[r2SCAN] UW₂C₂ in P-3m1 (remark: the magnetic order is undecided): magnetic moment = 0.0 μ_B/atom
[r2SCAN+U+V (U and V by linear response)] β-LFP, element: Fe: maximum atomic moment m_max within r²SCAN+U+V = 3.49 Bohr magnetons